{"formula": "tetragonal Ta5Nb4Pd", "sg": "No. 123", "xc": "r2SCAN", "remark": "metallic, and in good metals electrons carry most of the heat", "B/G ratio": 3.70, "longitudinal sound velocity [km s⁻¹]": 4.51, "transverse elastic wave velocity v_t [km s⁻¹]": 2.01, "average speed of sound [km s⁻¹]": 2.27, "Debye temperature [K]": 259, "κ_min [W/(m·K)]": 0.70}
{"formula": "triclinic K2PS5", "sg": "No. 2", "xc": "r²SCAN+rVV10 shifted to the HSE06 gap", "direct optical absorption onset E_onset at 1 μm⁻¹ [eV]": 3.17, "theoretical absorption threshold measured from the band-gap energy [eV]": 0.10, "direct optical absorption onset E_onset at 10 μm⁻¹ [eV]": 3.70, "direct-transition absorption coefficient α(589 nm) [per μm]": 0.00, "ideal solar cell efficiency for a 0.5 μm thick absorber with direct absorption only [%]": 3.1}
{"formula": "Y4Te3Se2S2", "sg": "C2/m", "xc": "r²SCAN+rVV10", "C11 [GPa]": 99.6, "C12 [GPa]": 38.6, "C13 [GPa]": 35.7, "C22 [GPa]": 85.4, "C23 [GPa]": 32.0, "C33 [GPa]": 83.8}
{"formula": "triclinic C4H12Co2N2O8P2", "sg": "No. 2", "xc": "r²SCAN+U+rVV10", "hole effective mass along the a axis [m0]": 7.7}